First-principles data

W_Cu (site 2 of 2) in kesterite Cu2ZnGeTe4 (1-in-8 replacement) was studied in PET-OMat-S+D3(BJ) (machine-learned potential), where its substitution energy equals 3.01 eV. The (100) surface of tetragonal RbK2NbO4 (I-42m) (t_film = 8.9 Å) was studied in DFT-HSE06, where its electron affinity (EA) equals 2.33 eV. A sheet of HfPt2S3Se3 (Cm) (3 layers) was studied in r2SCAN+D3(BJ), where its cleaving energy equals 0.44 J/m². Within DFT-HSE06, Nb_W in tetragonal HfW4O12 (I4/mmm) (1-in-16 replacement) is found to have an electronic density of states near the Fermi level (within about 0.4 eV) of 0.223 states/eV per atom. Within DFT-PBEsol, the (100) surface of monoclinic CrFe5Ni6 (C2/m) (t_film = 6.1 Å) (remark: doubtful) is found to have an avg. NN distance rNN of 2.440 angstrom, a slab thickness between the outermost nuclei of 3.995 angstrom and a shortest interatomic distance of 2.430 angstrom. Within HSEsol, the (100) surface of tetragonal Pt7SnSb2 (I4/mmm) (t_film = 7.9 Å) is found to have a calculated bandgap energy of 0.00 eV. V2NiRh (Cmcm) was studied in DFT-PBEsol, where its mean atomic volume equals 12.4 A^3/atom. Se substituting for Bi in BaMn2Bi2 (I4/mmm) (1 in 10) was studied in DFT-r2SCAN (remark: not the ground state), where its substitution energy equals -1.27 eV. Within r2SCAN+D3(BJ), an ultrathin sheet of trigonal Nb2Se3 (P3m1) (N = 2 layers) is found to have an avg. NN distance rNN of 2.592 angstrom, a thickness between the outermost atoms of 16.70 angstrom and an average layer spacing d_avg of 9.879 angstrom. Within MACE-MPA-0 (machine-learned potential), the (001) surface of cubic yttrium hypocarbide (Y2C) (Fd-3m) (t_film = 10.2 Å) is found to have a surface energy per unit area of 0.86 J/m². monoclinic TiZrNiSi3 (Pm) was studied in HLE17, where its electronic density of states near the Fermi level (within about 0.4 eV) equals 0.603 states/eV per atom. Within DFT-HSE06, monoclinic La2PtSi2 (C2/m) (remark: doubtful: it includes the strain energy of another functional's geometry) is found to have a formation energy from the elements of -1.09 eV per atom. Within PET-OMAD-S (machine-learned potential), orthorhombic Ir5In3 (Cmmm) is found to have a shear modulus (VRH average) of 72.29 GPa, a Hill Young's modulus EH of 195.5 GPa and a Poisson's ratio (Voigt–Reuss–Hill average) of 0.352. The (11-20) surface of rhombohedral CdGaAsS (R3m) (t_film = 4.0 Å) was studied in DFT-HSE06, where its electron affinity (EA) equals 3.19 eV. Within DFT-PBEsol, neutral Pt_Y in tetragonal Y2PtN2 (I4/mmm) (25-atom simulation cell) is found to have an electronic density of states near the Fermi level (within about 0.4 eV) of 0.336 states/eV per atom. Si_P in monoclinic ordered InP0.4As0.6 (C2) (1-in-6 replacement) was studied in DFT-r2SCAN, where its substitution energy equals 1.87 eV.